First-principles data

| formula | space group | method | result | experiment |
|---|---|---|---|---|
| Li$_4$BeO$_3$ | Cc | r2SCAN shifted to the HSE06 gap | static refractive index n(0) 1.62; high-frequency dielectric constant 2.61; n at 589 nm 1.63; Δn(λ → ∞) 0.025; refractive-index anisotropy at 589 nm 0.027; ν$_d$ 52 | - |
| LaGa$_4$ | Imma | r²SCAN | nearest-neighbour Ga–Ga distance 2.62 Å; La–Ga nearest-neighbor distance 3.13 Å | - |
| K$_2$CeNp$_2$S$_6$ | C2/m | r2SCAN+rVV10 | K-site V$_{zz}$ -1.42 ×10²¹ V/m²; η of the EFG at K 0.00; magnitude of the K quadrupole coupling constant 2.07 MHz; highest NQR transition frequency for K 1.03 MHz | - |
| CuZn2Ta2O8 | C2/c | r²SCAN | b-axis hole effective mass 8.8 m0; m$_h$* along c 9.0 m0; hole effective mass perpendicular to the bc plane 31 m0 | - |
| Ac$_3$Ni$_2$ScO$_9$ | P$\bar{3}$m1 | r2SCAN+U | magnitude of the Sc quadrupole coupling constant 2.47 MHz; highest NQR transition frequency for Sc 0.530 MHz | - |
| PdPt$_2$Au$_8$ | C2/m | r²SCAN | unscreened Drude plasma energy 5.54 eV; smallest principal value of unscreened ħω_p 5.00 eV; ħω of the lowest plasmon 23.82 eV; Q$_{LSP}$ (−ε′/ε″) at 633 nm 0.45; solar absorptance of an opaque sample 33 %; T$_{lum}$ (film thickness 10 nm) 27 % | - |
| ScTaFeRu | P4mm | r²SCAN | magnitude of the spin contribution to the tantalum magnetic moment in the presence of SOC 0.17 Bohr magnetons; magnitude of the spin contribution to the iron magnetic moment in the presence of SOC 1.13 Bohr magnetons | - |
| caesium graphite (CsC$_8$) | P6/mmm | r²SCAN | plasma energy 3.91 eV; rms Fermi velocity ⟨v_F²⟩^(1/2) 6.15 ×10⁵ m/s; resistivity–mean free path product (ρλ) 22.1 ×10⁻¹⁶ Ω m²; ħω_p,min 0.95 eV; ħω_p (max) 4.74 eV; ρλ along the most favorable axis 15.4 ×10⁻¹⁶ Ω m² | CsC8 (phase not stated): plasma energy 2 eV (single crystal, along c, approximate, effective Drude value, E parallel to c, polarized optical reflectance) |
| Pt5Ag4 | I4/mmm | r²SCAN | atomic volume 16.0 Å³/atom | - |
| CsDyMnS$_3$ | Cmcm | r2SCAN+rVV10 | net moment of the non-4f electrons 0.00 μB per formula unit | - |
| NbNi$_2$B$_4$ | Immm | r²SCAN | mean Bader atomic volume of niobium 10.6 Å^3; mean Bader atomic volume of nickel 9.7 Å^3; mean Bader atomic volume of boron 7.6 Å^3 | - |
| Nb$_2$IrB$_2$ | P4/mbm | r²SCAN | ρλ figure of merit along the worst transport axis 13.5 ×10⁻¹⁶ Ω m² | - |